Calculated properties

[HSE06] tetragonal As₄CaCu₈ [I4/m, No. 87], neutral arsenic antisite on the copper site (9-fold site), 26-atom simulation cell, with respect to the elemental phases (remark: doubtful: it includes the strain energy of another functional's geometry): formation energy = 1.50 eV